Relaxed structures from a DFT study of these cases:
- an O vacancy with added 2 F near the interface of amorphous Al2O3 on monolayer WSe2
- an O vacancy near the interface of amorphous Al2O3 on monolayer WSe2

They can include metastable forms and reference structures, such as a clean host or a free molecule. Learned potentials proposed many of the starting structures, and made any amorphous part.

A periodic cell (Al64F2H8O99Se32W16), relaxed in r2SCAN+rVV10:
221
Lattice="13.1978 0 0 0 11.4296 0 0 0 19.3007" pbc="T T T"
Se 3.988 0.993 1.547
Se 7.309 1.002 1.546
Se 3.995 6.685 1.526
Se 7.309 6.695 1.538
Se 2.34 9.565 1.541
Se 5.647 9.564 1.519
Se 0.717 0.977 1.603
Se 10.607 1 1.607
Se 2.336 3.84 1.563
Se 5.649 3.839 1.554
Se 8.949 3.863 1.592
Se 12.232 3.882 1.631
Se 0.686 6.706 1.576
Se 10.602 6.732 1.598
Se 8.959 9.571 1.552
Se 12.246 9.574 1.566
W 2.366 0.028 3.235
W 5.646 0.04 3.197
W 8.931 0.034 3.234
W 3.994 2.894 3.225
W 7.297 2.898 3.234
W 2.359 5.746 3.219
W 5.65 5.753 3.208
W 8.945 5.769 3.243
W 0.703 8.619 3.226
W 3.999 8.597 3.183
W 7.291 8.607 3.194
W 10.601 8.628 3.246
W 12.267 0.028 3.255
W 0.705 2.899 3.259
W 10.586 2.914 3.271
W 12.241 5.775 3.272
Se 5.633 9.559 4.848
Se 0.722 0.987 4.907
Se 4.014 0.987 4.89
Se 7.269 0.985 4.884
Se 10.596 0.97 4.899
Se 2.361 3.852 4.911
Se 5.642 3.855 4.891
Se 8.924 3.87 4.916
Se 12.252 3.86 4.938
Se 0.723 6.711 4.891
Se 4.008 6.704 4.867
Se 7.28 6.722 4.883
Se 10.585 6.731 4.925
Se 2.379 9.54 4.878
Se 8.914 9.55 4.879
Se 12.261 9.56 4.914
H 1.328 7.629 7.034
H 1.571 0.026 7.284
F 9.021 1.833 7.291
H 9.5 6.311 7.42
Al 10.421 0.775 7.673
O 12.18 0.629 7.756
O 6.89 9.064 7.818
O 1.4 10.671 7.828
O 1.365 2.142 7.939
O 9.41 5.497 7.921
H 7.241 8.141 7.871
O 9.572 10.591 7.851
O 1.255 7.712 7.999
O 4.138 7.416 8.098
O 6.816 6.14 8.175
O 12.038 9.046 8.237
O 6.7 0.315 8.26
O 11.66 3.304 8.259
O 7.077 3.357 8.324
O 11.989 6.069 8.264
O 4.311 1.874 8.386
Al 7.853 10.499 8.436
Al 12.917 2.179 8.49
O 4.356 4.661 8.537
Al 5.178 8.838 8.51
O 4.202 10.285 8.553
Al 5.384 3.251 8.725
Al 12.763 7.481 8.697
Al 12.924 10.606 8.659
Al 10.902 4.798 8.789
Al 7.916 4.955 8.812
Al 5.102 0.361 8.95
Al 5.288 6.24 8.918
Al 8.391 2.317 9.023
Al 2.64 7.313 9.029
Al 2.617 1.965 9.075
Al 10.554 9.634 9.072
F 9.902 1.284 9.285
Al 2.405 10.272 9.339
O 9.309 3.768 9.489
O 2.212 5.824 9.821
O 5.798 7.972 9.868
O 9.841 8.302 9.904
O 11.534 10.854 9.886
O 2.701 0.447 10.031
O 0.746 9.982 10.008
O 13.106 1.724 10.249
Al 3.508 4.6 10.176
O 2.897 8.644 10.187
O 8.295 10.384 10.151
O 2.451 3.15 10.414
O 7.748 1.68 10.533
O 5.321 3.287 10.53
O 13.175 7.395 10.467
O 10.654 5.499 10.642
O 5.126 0.557 10.696
O 7.569 5.001 10.663
O 4.844 5.821 10.658
Al 0.922 5.957 11.109
Al 11.935 0.655 11.186
Al 9.226 4.437 11.222
Al 8.571 8.902 11.179
O 0.028 4.407 11.264
Al 10.765 7.24 11.297
Al 8.56 0.26 11.43
Al 13.145 9.239 11.413
Al 6.176 1.78 11.481
Al 0.871 2.746 11.514
Al 5.734 7.632 11.547
Al 5.989 4.684 11.584
Al 3.537 0.551 11.661
O 10.232 0.835 11.777
O 11.473 8.808 11.879
O 9.102 7.372 11.953
Al 2.983 8.63 11.982
O 10.411 3.42 12.131
O 6.915 8.854 12.054
Al 11.7 4.662 12.188
O 12.697 10.819 12.289
O 1.995 6.138 12.444
O 3.623 10.301 12.399
O 7.083 0.437 12.523
O 1.307 8.809 12.545
O 9.059 10.019 12.545
O 1.88 0.945 12.56
O 6.611 3.233 12.635
O 6.426 6.304 12.64
O 12.559 1.819 12.687
O 11.671 6.405 12.69
O 4.352 7.735 12.651
O 4.306 1.828 12.79
O 4.512 4.702 13.028
O 1.78 3.402 13.059
O 8.744 5.056 13.126
Al 8.102 6.689 13.15
Al 10.8 9.935 13.17
Al 10.588 1.88 13.264
Al 0.333 0.463 13.509
Al 7.398 9.575 13.641
Al 2.609 5.059 13.693
O 8.735 2.163 13.82
O 12.187 4.219 13.845
Al 4.99 6.398 13.812
Al 2.744 1.902 13.891
Al 5.196 3.14 13.904
Al 7.938 3.718 13.876
O 10.837 0.005 14.13
Al 7.509 0.953 14.133
Al 3.957 10.319 14.135
Al 11.802 7.023 14.319
Al 1.182 8.926 14.288
Al 0.465 3.487 14.365
O 7.916 7.954 14.372
O 10.943 8.62 14.461
O 5.59 9.897 14.624
O 0.511 10.501 14.745
O 3.549 6.134 14.83
O 7.931 10.83 14.803
O 3.344 0.4 14.871
O 6.137 1.747 14.926
O 0.956 1.815 14.878
O 3.665 3.14 14.948
O 6.552 4.254 14.858
O 2.883 9.05 14.853
O 10.984 2.268 15.022
O 1.39 4.857 15.022
O 0.216 7.606 14.962
Al 11.214 4.014 15.358
O 11.115 5.902 15.52
O 5.841 6.893 15.455
Al 10.661 0.601 15.793
O 9.425 4.139 15.962
Al 7.569 7.575 16.115
Al 10.568 8.886 16.2
O 12.803 3.567 16.262
Al 4.388 6.376 16.342
O 8.972 1.151 16.448
Al 5.774 10.096 16.405
Al 3.23 0.469 16.643
O 12.27 0.484 16.596
Al 6.62 4.646 16.561
O 9.406 7.65 16.597
O 9.93 10.424 16.603
Al 0.217 10.531 16.569
Al 8.244 10.87 16.562
Al 6.089 1.714 16.701
Al 0.315 1.823 16.686
Al 3.623 3.425 16.704
Al 0.893 4.771 16.701
Al 9.662 5.88 16.71
Al 3.039 8.912 16.669
Al 0.205 7.764 16.789
O 7.185 9.163 16.828
O 7.763 5.921 16.904
O 12.168 9.021 16.939
Al 8.973 2.776 17.035
O 4.842 4.741 16.991
O 1.361 9.127 17.038
O 4.081 10.335 16.974
O 6.599 0.102 17.093
O 1.534 0.46 17.104
O 4.341 1.824 17.163
O 7.155 3.055 17.262
O 2.021 3.561 17.333
O 3.746 7.548 17.367
O 0.405 6.221 17.482
O 10.242 2.816 18.244
O 10.501 5.425 18.197
H 11.411 5.746 18.242
O 12.806 2.161 18.422
H 11.802 2.335 18.358
H 10.431 3.778 18.41
H 13.18 2.91 18.907

A periodic cell (Al64F2H8O99Se32W16), relaxed in r2SCAN+rVV10:
221
Lattice="13.1978 0 0 0 11.4296 0 0 0 19.3007" pbc="T T T"
Se 4.237 1.25 1.493
Se 7.565 1.252 1.492
Se 2.591 4.094 1.512
Se 5.903 4.092 1.502
Se 9.193 4.111 1.546
Se 4.254 6.937 1.475
Se 7.564 6.946 1.482
Se 0.947 6.963 1.52
Se 10.856 6.978 1.528
Se 2.594 9.821 1.489
Se 5.902 9.814 1.458
Se 9.213 9.826 1.494
Se 12.5 9.836 1.517
Se 0.971 1.23 1.561
Se 10.855 1.237 1.576
Se 12.494 4.119 1.564
W 5.896 0.292 3.134
W 4.256 8.851 3.129
W 7.55 8.86 3.134
W 2.621 0.282 3.187
W 9.18 0.283 3.189
W 12.518 0.283 3.219
W 4.249 3.15 3.174
W 7.544 3.145 3.183
W 0.963 3.151 3.211
W 10.84 3.162 3.214
W 2.619 5.999 3.167
W 5.906 6.005 3.157
W 9.201 6.02 3.185
W 12.493 6.022 3.203
W 0.956 8.877 3.174
W 10.853 8.875 3.185
Se 4.273 1.24 4.835
Se 7.51 1.228 4.828
Se 5.896 4.109 4.842
Se 0.973 6.965 4.822
Se 4.269 6.961 4.816
Se 7.538 6.976 4.829
Se 2.634 9.792 4.826
Se 5.892 9.817 4.785
Se 9.173 9.798 4.825
Se 0.979 1.238 4.869
Se 10.839 1.238 4.865
Se 2.618 4.107 4.861
Se 9.176 4.119 4.856
Se 12.504 4.114 4.877
Se 10.841 6.977 4.867
Se 12.506 9.806 4.865
H 1.245 7.493 7.048
H 1.584 11.223 7.129
F 9.065 2.057 7.202
H 9.401 6.237 7.471
Al 10.661 1.521 7.72
H 7.14 8.27 7.731
O 12.216 0.64 7.792
O 6.706 9.144 7.807
O 9.404 10.241 7.803
O 1.368 10.587 7.822
O 9.331 5.406 7.948
O 1.405 2.255 7.983
O 1.16 7.557 8.017
O 4.056 7.376 8.123
O 11.508 3.053 8.213
O 6.724 6.006 8.169
O 11.992 8.923 8.199
O 6.954 3.278 8.324
O 11.963 5.85 8.312
O 6.831 0.466 8.369
O 4.287 1.828 8.413
Al 7.835 10.458 8.459
Al 13.007 2.117 8.551
O 4.237 4.634 8.594
Al 5.079 8.798 8.568
O 4.207 10.305 8.582
Al 12.853 10.506 8.62
Al 12.66 7.34 8.696
Al 5.282 3.246 8.767
Al 10.768 4.682 8.838
Al 7.828 4.832 8.818
Al 5.222 6.199 8.933
Al 5.148 0.36 8.973
Al 8.151 2.101 8.976
Al 10.477 9.554 8.98
F 9.693 1.071 9.138
Al 2.618 1.943 9.132
Al 2.558 7.258 9.053
Al 2.358 10.248 9.346
O 9.216 3.596 9.462
O 2.142 5.799 9.903
O 5.766 7.893 9.865
O 11.492 10.754 9.852
O 9.85 8.255 9.966
O 0.699 9.884 9.964
O 2.621 0.413 10.061
O 2.878 8.619 10.177
O 8.149 10.314 10.208
O 13.057 1.69 10.281
Al 3.439 4.576 10.26
O 2.411 3.103 10.489
O 13.023 7.305 10.483
O 7.689 1.659 10.63
O 5.24 3.252 10.569
O 10.556 5.383 10.645
O 5.07 0.524 10.715
O 7.511 4.901 10.668
O 4.803 5.789 10.696
Al 11.878 0.549 11.167
Al 9.14 4.284 11.211
Al 0.817 5.897 11.158
Al 8.505 8.826 11.188
O 13.145 4.325 11.28
Al 10.722 7.187 11.308
Al 13.075 9.201 11.4
Al 8.472 0.187 11.461
Al 5.663 7.523 11.546
Al 6.106 1.725 11.55
Al 0.823 2.676 11.574
Al 5.939 4.619 11.618
Al 3.477 0.512 11.681
O 10.172 0.739 11.753
O 9.05 7.3 11.974
Al 2.936 8.603 11.98
O 11.437 8.753 11.982
O 10.344 3.315 12.136
O 6.838 8.744 12.076
Al 11.614 4.572 12.204
O 12.745 10.793 12.219
O 3.56 10.261 12.415
O 1.876 6.057 12.502
O 1.252 8.731 12.521
O 6.992 0.35 12.566
O 1.824 0.922 12.573
O 8.958 9.933 12.581
O 12.485 1.75 12.714
O 6.54 3.176 12.679
O 6.361 6.215 12.671
O 11.592 6.314 12.695
O 4.277 7.667 12.652
O 4.253 1.771 12.82
O 1.707 3.347 13.11
O 4.427 4.641 13.056
O 8.68 4.968 13.145
Al 8.045 6.606 13.161
Al 10.649 9.796 13.242
Al 10.533 1.782 13.254
Al 0.275 0.393 13.505
Al 2.52 4.995 13.738
Al 7.305 9.483 13.656
O 8.664 2.071 13.823
Al 4.909 6.335 13.831
Al 2.68 1.847 13.924
Al 5.131 3.087 13.942
Al 7.886 3.642 13.928
O 12.108 4.143 13.864
O 10.777 11.327 14.127
Al 7.437 0.869 14.169
Al 3.88 10.254 14.155
Al 11.71 6.928 14.332
Al 1.1 8.838 14.267
Al 0.384 3.417 14.406
O 7.841 7.863 14.397
O 10.817 8.5 14.515
O 5.506 9.812 14.646
O 0.43 10.416 14.736
O 7.847 10.734 14.827
O 3.267 0.334 14.89
O 0.885 1.742 14.903
O 6.478 4.175 14.896
O 3.468 6.077 14.854
O 2.798 8.979 14.851
O 6.065 1.67 14.958
O 10.905 2.172 15.023
O 3.596 3.075 14.985
O 0.124 7.53 14.963
O 1.311 4.784 15.074
Al 11.122 3.921 15.365
O 11.017 5.807 15.532
O 5.76 6.818 15.482
Al 10.579 0.508 15.791
O 9.32 4.044 15.953
Al 7.484 7.487 16.138
O 12.713 3.482 16.281
Al 10.477 8.789 16.252
O 8.884 1.062 16.445
Al 4.308 6.3 16.367
Al 5.691 10.01 16.426
O 12.186 0.392 16.597
Al 6.532 4.56 16.599
O 9.314 7.56 16.649
O 9.848 10.339 16.619
Al 0.135 10.443 16.565
Al 8.159 10.778 16.584
Al 3.143 0.389 16.662
Al 6.001 1.627 16.728
Al 0.225 1.73 16.7
Al 3.536 3.348 16.742
Al 0.8 4.686 16.744
Al 9.573 5.791 16.729
Al 2.953 8.832 16.666
Al 0.122 7.681 16.793
O 7.678 5.83 16.935
O 7.101 9.077 16.853
Al 8.877 2.684 17.039
O 4.755 4.665 17.024
O 12.087 8.937 16.957
O 1.278 9.042 17.039
O 3.995 10.253 16.982
O 6.515 0.015 17.12
O 1.446 0.37 17.117
O 4.253 1.742 17.189
O 7.068 2.966 17.294
O 1.934 3.481 17.376
O 3.656 7.475 17.383
O 0.296 6.142 17.505
O 10.155 2.742 18.233
O 10.439 5.342 18.203
H 11.354 5.657 18.214
H 11.697 2.244 18.347
O 12.7 2.072 18.43
H 10.355 3.705 18.39
H 13.059 2.836 18.906

A periodic cell (Al64F2H8O99Se32W16), relaxed in HSE06+D3(BJ):
221
Lattice="13.1978 0 0 0 11.4296 0 0 0 19.3007" pbc="T T T"
Se 0.655 0.931 1.637
Se 3.932 0.946 1.589
Se 7.25 0.953 1.594
Se 10.546 0.954 1.648
Se 2.279 3.792 1.603
Se 5.592 3.791 1.598
Se 8.892 3.813 1.632
Se 3.937 6.638 1.569
Se 7.249 6.648 1.582
Se 0.626 6.656 1.617
Se 10.544 6.682 1.639
Se 2.282 9.518 1.582
Se 5.589 9.517 1.566
Se 8.899 9.524 1.596
Se 12.187 9.525 1.606
Se 12.174 3.831 1.669
W 2.3 5.698 3.246
W 5.59 5.705 3.237
W 3.939 8.55 3.214
W 7.233 8.559 3.226
W 5.587 11.423 3.23
W 3.935 2.846 3.253
W 0.646 2.851 3.284
W 7.239 2.85 3.264
W 10.53 2.866 3.299
W 8.885 5.721 3.269
W 12.183 5.725 3.299
W 0.644 8.571 3.252
W 10.541 8.58 3.273
W 2.307 11.412 3.259
W 8.872 11.416 3.266
W 12.209 11.409 3.279
Se 0.665 0.939 4.915
Se 3.953 0.94 4.904
Se 7.211 0.938 4.902
Se 10.543 0.921 4.911
Se 2.302 3.806 4.923
Se 5.583 3.807 4.905
Se 8.866 3.825 4.928
Se 12.195 3.812 4.948
Se 0.666 6.666 4.904
Se 3.947 6.657 4.882
Se 7.221 6.672 4.897
Se 10.526 6.684 4.934
Se 2.317 9.497 4.891
Se 5.573 9.51 4.866
Se 8.858 9.501 4.896
Se 12.203 9.512 4.923
H 1.306 7.585 7.035
H 1.545 0.091 7.338
F 9.016 1.825 7.292
H 9.497 6.312 7.421
Al 10.409 0.756 7.66
O 12.166 0.653 7.76
O 6.885 9.044 7.849
O 1.39 10.707 7.837
O 1.362 2.13 7.942
O 9.407 5.509 7.931
H 7.221 8.121 7.907
O 9.566 10.585 7.854
O 1.248 7.724 7.991
O 4.133 7.414 8.097
O 6.813 6.151 8.198
O 12.042 9.08 8.245
O 6.671 0.271 8.258
O 7.094 3.366 8.322
O 11.705 3.367 8.284
O 11.965 6.126 8.261
O 4.317 1.876 8.38
Al 7.847 10.487 8.445
Al 12.915 2.199 8.496
O 4.36 4.649 8.52
Al 5.163 8.838 8.516
O 4.188 10.281 8.555
Al 5.398 3.248 8.721
Al 12.76 7.515 8.704
Al 12.921 10.635 8.668
Al 10.913 4.837 8.796
Al 7.916 4.966 8.821
Al 5.28 6.238 8.925
Al 5.086 0.356 8.951
Al 8.422 2.346 9.02
Al 2.633 7.329 9.021
Al 2.623 1.973 9.066
Al 10.559 9.654 9.084
F 9.931 1.312 9.265
Al 2.399 10.288 9.336
O 9.321 3.792 9.499
O 2.197 5.837 9.795
O 5.759 7.967 9.879
O 9.872 8.315 9.916
O 11.538 10.875 9.893
O 2.718 0.459 10.024
O 0.746 10.004 10.011
Al 3.484 4.617 10.134
O 8.335 10.387 10.147
O 13.113 1.737 10.248
O 2.885 8.657 10.177
O 2.453 3.164 10.394
O 7.77 1.668 10.501
O 5.36 3.265 10.513
O 13.18 7.41 10.468
O 10.668 5.518 10.647
O 4.82 5.787 10.641
O 5.135 0.56 10.695
O 7.574 5.007 10.662
Al 0.928 5.971 11.103
Al 11.944 0.677 11.188
Al 9.236 4.468 11.226
Al 8.618 8.918 11.185
O 0.038 4.422 11.265
Al 10.789 7.255 11.301
Al 8.587 0.273 11.414
Al 6.204 1.784 11.443
Al 13.154 9.257 11.411
Al 0.876 2.758 11.508
Al 5.981 4.681 11.56
Al 5.757 7.682 11.558
Al 3.548 0.568 11.652
O 10.243 0.864 11.77
O 11.493 8.821 11.883
O 9.124 7.384 11.952
Al 2.99 8.648 11.97
O 6.952 8.883 12.035
O 10.416 3.448 12.137
Al 11.712 4.677 12.186
O 12.695 10.834 12.292
O 2.019 6.141 12.419
O 3.624 10.318 12.383
O 7.11 0.453 12.496
O 1.881 0.968 12.539
O 1.318 8.824 12.534
O 9.091 10.04 12.54
O 6.62 3.228 12.609
O 6.429 6.332 12.607
O 4.363 7.756 12.631
O 12.567 1.836 12.673
O 11.689 6.417 12.688
O 4.301 1.841 12.776
O 1.791 3.416 13.043
O 4.538 4.707 13.008
O 8.735 5.074 13.104
Al 8.101 6.706 13.126
Al 10.834 9.965 13.162
Al 10.599 1.904 13.258
Al 0.343 0.489 13.496
Al 7.43 9.601 13.62
Al 2.624 5.067 13.672
O 8.746 2.185 13.811
Al 7.933 3.727 13.832
O 12.202 4.229 13.836
Al 5.001 6.399 13.78
Al 2.752 1.922 13.866
Al 5.204 3.144 13.874
O 10.852 0.035 14.116
Al 7.518 0.977 14.103
Al 3.967 10.344 14.113
Al 11.816 7.05 14.308
O 7.927 7.976 14.342
Al 1.195 8.955 14.272
Al 0.482 3.506 14.353
O 10.966 8.648 14.449
O 5.603 9.932 14.589
O 0.526 10.526 14.723
O 3.348 0.421 14.843
O 6.566 4.263 14.822
O 3.568 6.141 14.799
O 2.897 9.074 14.823
O 7.942 10.86 14.778
O 0.961 1.832 14.855
O 6.147 1.763 14.896
O 3.677 3.156 14.921
O 0.229 7.636 14.939
O 10.998 2.289 15.014
O 1.406 4.876 14.995
Al 11.234 4.036 15.347
O 5.86 6.899 15.412
O 11.136 5.924 15.503
Al 10.672 0.621 15.775
O 9.462 4.163 15.96
Al 7.588 7.598 16.081
O 12.835 3.584 16.245
Al 10.587 8.909 16.183
Al 4.414 6.394 16.304
O 8.997 1.17 16.441
Al 5.794 10.129 16.361
Al 6.644 4.669 16.516
Al 0.235 10.553 16.54
Al 8.259 10.896 16.533
Al 3.243 0.498 16.61
O 12.282 0.495 16.574
O 9.423 7.672 16.565
Al 3.061 8.938 16.633
O 9.941 10.442 16.577
Al 6.108 1.739 16.667
Al 0.312 1.833 16.657
Al 3.651 3.454 16.673
Al 0.923 4.797 16.678
Al 9.681 5.903 16.689
Al 0.225 7.79 16.76
O 7.195 9.188 16.788
O 7.781 5.945 16.859
O 12.19 9.045 16.919
O 4.099 10.363 16.932
Al 8.996 2.799 17.016
O 4.872 4.764 16.954
O 1.382 9.152 17.002
O 6.617 0.127 17.061
O 1.547 0.49 17.075
O 4.36 1.847 17.129
O 7.176 3.077 17.222
O 2.07 3.626 17.322
O 3.776 7.577 17.316
O 0.435 6.251 17.446
O 10.238 2.845 18.249
O 10.498 5.465 18.187
H 11.402 5.782 18.241
O 12.817 2.176 18.404
H 11.824 2.36 18.357
H 10.419 3.801 18.412
H 0.01 2.895 18.911

A periodic cell (Al64F2H8O99Se32W16), relaxed in HSE06+D3(BJ):
221
Lattice="13.1978 0 0 0 11.4296 0 0 0 19.3007" pbc="T T T"
Se 4.24 1.264 1.524
Se 7.567 1.264 1.525
Se 2.594 4.106 1.543
Se 5.906 4.104 1.532
Se 4.256 6.951 1.506
Se 7.565 6.96 1.513
Se 2.596 9.835 1.521
Se 5.904 9.827 1.491
Se 9.216 9.841 1.525
Se 12.502 9.849 1.547
Se 0.97 1.244 1.588
Se 10.857 1.251 1.603
Se 9.197 4.122 1.573
Se 12.499 4.126 1.59
Se 0.949 6.974 1.55
Se 10.858 6.988 1.555
W 4.258 8.865 3.147
W 2.623 0.297 3.201
W 5.899 0.305 3.152
W 9.183 0.297 3.207
W 12.519 0.296 3.234
W 0.966 3.163 3.226
W 4.252 3.162 3.191
W 7.548 3.158 3.199
W 10.843 3.175 3.228
W 2.62 6.012 3.184
W 5.908 6.018 3.173
W 9.203 6.032 3.198
W 12.496 6.032 3.217
W 0.958 8.89 3.19
W 7.553 8.874 3.152
W 10.855 8.888 3.2
Se 7.512 1.242 4.832
Se 4.275 1.252 4.838
Se 5.899 4.122 4.843
Se 0.975 6.979 4.823
Se 4.27 6.975 4.818
Se 7.541 6.989 4.829
Se 2.635 9.807 4.828
Se 5.896 9.83 4.789
Se 9.177 9.812 4.829
Se 0.982 1.249 4.869
Se 10.843 1.252 4.866
Se 2.621 4.12 4.863
Se 9.179 4.134 4.855
Se 12.507 4.126 4.876
Se 10.843 6.989 4.864
Se 12.508 9.818 4.864
H 1.219 7.449 7.054
H 1.565 11.217 7.14
F 9.084 2.086 7.196
H 9.381 6.233 7.498
Al 10.672 1.56 7.723
H 7.106 8.265 7.741
O 12.207 0.655 7.806
O 6.674 9.133 7.831
O 9.373 10.177 7.815
O 1.351 10.591 7.836
O 1.401 2.256 8
O 9.316 5.406 7.971
O 1.143 7.543 8.017
O 4.039 7.361 8.129
O 11.52 3.07 8.235
O 6.708 5.986 8.191
O 11.988 8.93 8.213
O 6.956 3.265 8.332
O 11.938 5.867 8.322
O 6.814 0.438 8.378
O 4.285 1.82 8.417
Al 7.821 10.438 8.476
Al 13.009 2.119 8.569
O 4.229 4.613 8.598
Al 5.049 8.785 8.584
O 4.189 10.296 8.592
Al 12.841 10.511 8.633
Al 12.647 7.346 8.71
Al 5.284 3.234 8.777
Al 7.817 4.822 8.835
Al 10.76 4.694 8.854
Al 5.206 6.185 8.945
Al 5.135 0.348 8.978
Al 8.16 2.107 8.985
Al 10.469 9.55 8.993
F 9.686 1.062 9.108
Al 2.62 1.943 9.137
Al 2.541 7.257 9.053
Al 2.347 10.251 9.351
O 9.216 3.595 9.478
O 2.127 5.797 9.896
O 5.731 7.875 9.874
O 11.485 10.757 9.859
O 9.872 8.251 9.99
O 0.691 9.888 9.972
O 2.623 0.414 10.062
Al 3.416 4.58 10.248
O 2.864 8.618 10.173
O 8.168 10.301 10.219
O 13.057 1.689 10.292
O 2.411 3.103 10.49
O 13.018 7.299 10.492
O 7.699 1.64 10.622
O 5.26 3.223 10.567
O 5.068 0.513 10.719
O 7.507 4.89 10.675
O 10.559 5.38 10.658
O 4.786 5.758 10.696
Al 11.879 0.548 11.176
Al 9.14 4.294 11.224
Al 0.813 5.891 11.163
Al 8.534 8.821 11.2
O 13.146 4.32 11.288
Al 10.737 7.184 11.322
Al 13.076 9.203 11.407
Al 8.482 0.181 11.458
Al 6.117 1.714 11.531
Al 0.823 2.669 11.579
Al 5.927 4.602 11.611
Al 5.669 7.527 11.552
Al 3.477 0.513 11.679
O 10.174 0.744 11.754
O 9.064 7.292 11.981
Al 2.938 8.604 11.975
O 11.451 8.747 12
O 10.339 3.32 12.146
O 6.86 8.733 12.067
Al 11.617 4.564 12.209
O 12.744 10.792 12.223
O 3.553 10.262 12.407
O 1.889 6.036 12.489
O 1.256 8.725 12.515
O 7.002 0.344 12.552
O 1.818 0.928 12.561
O 4.279 7.666 12.639
O 8.971 9.929 12.586
O 12.48 1.744 12.71
O 6.538 3.156 12.666
O 6.355 6.212 12.654
O 11.601 6.305 12.701
O 4.243 1.765 12.815
O 4.438 4.628 13.047
O 1.707 3.34 13.107
O 8.662 4.963 13.129
Al 8.035 6.603 13.146
Al 10.66 9.795 13.246
Al 10.535 1.783 13.253
Al 0.276 0.398 13.498
Al 7.317 9.481 13.644
Al 2.525 4.982 13.729
O 8.664 2.069 13.82
Al 4.909 6.318 13.812
Al 2.679 1.847 13.909
Al 5.129 3.073 13.926
Al 7.872 3.629 13.895
O 12.111 4.131 13.864
Al 3.878 10.259 14.142
O 10.779 11.328 14.12
Al 7.436 0.868 14.151
Al 11.711 6.932 14.329
Al 1.101 8.845 14.257
Al 0.389 3.413 14.403
O 7.841 7.86 14.38
O 10.823 8.501 14.515
O 5.505 9.821 14.619
O 0.435 10.42 14.72
O 3.475 6.064 14.836
O 2.8 8.983 14.829
O 7.843 10.737 14.812
O 3.262 0.336 14.871
O 0.879 1.736 14.889
O 6.065 1.664 14.938
O 6.483 4.162 14.871
O 0.125 7.539 14.946
O 10.907 2.169 15.022
O 3.598 3.071 14.968
O 1.314 4.781 15.057
Al 11.129 3.919 15.362
O 11.025 5.805 15.524
O 5.767 6.804 15.451
Al 10.577 0.503 15.779
O 9.342 4.044 15.956
Al 7.49 7.486 16.115
Al 10.482 8.787 16.247
O 12.733 3.476 16.271
Al 4.322 6.297 16.342
O 8.893 1.057 16.439
Al 5.698 10.019 16.392
Al 0.141 10.441 16.543
Al 3.143 0.396 16.638
O 12.185 0.38 16.582
Al 6.545 4.558 16.566
O 9.318 7.558 16.632
Al 2.962 8.836 16.639
O 9.845 10.335 16.605
Al 8.16 10.779 16.562
Al 6.007 1.628 16.705
Al 0.209 1.718 16.677
Al 3.551 3.355 16.723
Al 0.818 4.69 16.73
Al 9.578 5.789 16.717
Al 0.13 7.684 16.771
O 7.098 9.078 16.823
O 7.684 5.831 16.902
O 12.096 8.938 16.945
O 4 10.261 16.948
Al 8.886 2.682 17.023
O 4.773 4.667 16.999
O 1.286 9.044 17.009
O 6.52 0.017 17.097
O 1.446 0.377 17.096
O 4.259 1.743 17.166
O 7.075 2.964 17.264
O 3.676 7.484 17.343
O 1.969 3.523 17.373
O 0.314 6.149 17.477
O 10.138 2.743 18.238
O 10.422 5.352 18.202
H 11.332 5.663 18.224
H 11.699 2.243 18.348
O 12.693 2.067 18.416
H 10.327 3.7 18.396
H 13.063 2.81 18.906
